DFT results

[r²SCAN+U+rVV10] Br5MnNaPb (C2/c): electron DOS mass mde = 4.7 mₑ, effective density of states for electrons at room temperature = 2.6e+20 per cm³, E(next same-spin CB) − E(lowest CB) = 0.14 eV, effective mass of holes = 2.1 mₑ, hole density-of-states effective mass = 2.8 mₑ, effective DOS Nv (T = 300 K) = 1.2e+20 per cm³
[r²SCAN+rVV10] Ga2Se5Sn2 (Pna2_1): electron DOS mass mde = 1.3 mₑ, effective density of states for electrons at room temperature = 3.7e+19 per cm³, energy difference between the first and second conduction bands = 0.00 eV, effective mass of holes = 0.54 mₑ, hole density-of-states effective mass = 0.87 mₑ, effective DOS Nv (T = 300 K) = 2e+19 per cm³
[r²SCAN+U] cobalt sulfate (I-4): electron DOS mass mde = 23 mₑ, effective density of states for electrons at room temperature = 2.9e+21 per cm³, E(next same-spin CB) − E(lowest CB) = 0.00 eV, effective mass of holes = 3.8 mₑ, hole density-of-states effective mass = 3.3 mₑ, effective DOS Nv (T = 300 K) = 1.5e+20 per cm³
[DFT-r2SCAN] LaNaNb4O12 (I4/mmm): electron DOS mass mde = 1.2 mₑ, effective density of states for electrons at room temperature = 3.3e+19 per cm³, energy difference between the first and second conduction bands = 0.03 eV, effective mass of holes = 3.3 mₑ, hole density-of-states effective mass = 6.3 mₑ, effective DOS Nv (T = 300 K) = 3.9e+20 per cm³
[r²SCAN+U] lithium manganese silicate (Pnma): electron DOS mass mde = 0.51 mₑ, effective density of states for electrons at room temperature = 9e+18 per cm³, E(next same-spin CB) − E(lowest CB) = 1.00 eV, effective mass of holes = 22 mₑ, hole density-of-states effective mass = 14 mₑ, effective DOS Nv (T = 300 K) = 1.3e+21 per cm³
[r²SCAN+rVV10] BaCdIn2Cl6 (R-3): electron DOS mass mde = 1.8 mₑ, effective density of states for electrons at room temperature = 6.3e+19 per cm³, energy difference between the first and second conduction bands = 0.36 eV, effective mass of holes = 1.6 mₑ, hole density-of-states effective mass = 1.5 mₑ, effective DOS Nv (T = 300 K) = 4.6e+19 per cm³
[DFT-r2SCAN] Sr2CuUO6 (C2/m): electron DOS mass mde = 31 mₑ, effective density of states for electrons at room temperature = 4.4e+21 per cm³, E(next same-spin CB) − E(lowest CB) = 0.00 eV, effective mass of holes = 2.5 mₑ, hole density-of-states effective mass = 5.6 mₑ, effective DOS Nv (T = 300 K) = 3.3e+20 per cm³
[DFT-r2SCAN] AsGaO3 (Pcca): electron DOS mass mde = 0.55 mₑ, effective density of states for electrons at room temperature = 1e+19 per cm³, energy difference between the first and second conduction bands = 0.96 eV, effective mass of holes = 1.2 mₑ, hole density-of-states effective mass = 1.3 mₑ, effective DOS Nv (T = 300 K) = 3.8e+19 per cm³
[DFT-r2SCAN] As2NpO8Rb (R-3): electron DOS mass mde = 9.4 mₑ, effective density of states for electrons at room temperature = 7.2e+20 per cm³, E(next same-spin CB) − E(lowest CB) = 0.00 eV, energy separation to the opposite-spin conduction band minimum = 0.64 eV, effective mass of holes = 19 mₑ, hole density-of-states effective mass = 12 mₑ
[DFT-r2SCAN] perovskite F3PdRb: electron DOS mass mde = 4.0 mₑ, effective density of states for electrons at room temperature = 2e+20 per cm³, E(next same-spin CB) − E(lowest CB) = 0.73 eV, effective mass of holes = 0.95 mₑ, hole density-of-states effective mass = 9.5 mₑ, effective DOS Nv (T = 300 K) = 7.4e+20 per cm³
[r²SCAN+rVV10] Li3CmI6 (C2): electron DOS mass mde = 22 mₑ, effective density of states for electrons at room temperature = 2.6e+21 per cm³, E(next same-spin CB) − E(lowest CB) = 0.07 eV, energy separation to the opposite-spin conduction band minimum = 0.68 eV, effective mass of holes = 1.3 mₑ, hole density-of-states effective mass = 1.4 mₑ
[DFT-r2SCAN] BMgO3Rb (P2_13): electron DOS mass mde = 0.51 mₑ, effective density of states for electrons at room temperature = 9.1e+18 per cm³, energy difference between the first and second conduction bands = 1.62 eV, effective mass of holes = 6.1 mₑ, hole density-of-states effective mass = 20 mₑ, effective DOS Nv (T = 300 K) = 2.2e+21 per cm³
[r²SCAN+rVV10] Na3SbSc2Te6 (C2/m): electron DOS mass mde = 2.3 mₑ, effective density of states for electrons at room temperature = 8.7e+19 per cm³, energy difference between the first and second conduction bands = 0.02 eV, effective mass of holes = 0.86 mₑ, hole density-of-states effective mass = 3.5 mₑ, effective DOS Nv (T = 300 K) = 1.6e+20 per cm³
[r²SCAN+U] F9Hg2NiRb3 (P-3m1): electron DOS mass mde = 0.46 mₑ, effective density of states for electrons at room temperature = 7.8e+18 per cm³, E(next same-spin CB) − E(lowest CB) = 1.40 eV, effective mass of holes = 0.95 mₑ, hole density-of-states effective mass = 2.1 mₑ, effective DOS Nv (T = 300 K) = 7.7e+19 per cm³
[DFT-r2SCAN] As4Be2GeSn (I-4): electron DOS mass mde = 0.64 mₑ, effective density of states for electrons at room temperature = 1.3e+19 per cm³, energy difference between the first and second conduction bands = 0.03 eV, effective mass of holes = 0.30 mₑ, hole density-of-states effective mass = 0.74 mₑ, effective DOS Nv (T = 300 K) = 1.6e+19 per cm³
[DFT-r2SCAN] Hf3N4 (Pnma): electron DOS mass mde = 0.75 mₑ, effective density of states for electrons at room temperature = 1.6e+19 per cm³, energy difference between the first and second conduction bands = 0.14 eV, effective mass of holes = 0.73 mₑ, hole density-of-states effective mass = 0.73 mₑ, effective DOS Nv (T = 300 K) = 1.6e+19 per cm³